At the r2SCAN meta-GGA level, Ga4Pt4Si3Zn in P-43m shows an average volume per atom of 17 Å³/atom. According to HSE06 hybrid DFT, Mo3O8 in Cmmm has a calculated energy band gap of 0.0 eV. At the r2SCAN meta-GGA level, HgK2Te in Fm-3m shows an ion-clamped dielectric constant (r²SCAN) of 6.07. At the a learned potential, on a structure that the potential relaxed and DFT didn't level, Bi4Ni6O19 in I23 shows a MLIP-relaxed volume (no DFT relaxation) of 10.54 Å³/atom, a MLFF formation energy E_form of the MLFF-optimised structure without DFT re-optimisation of -0.885 eV/atom and a MLIP energy above competing phases (MLIP-relaxed structure, no DFT relaxation) of 67 meV atom⁻¹.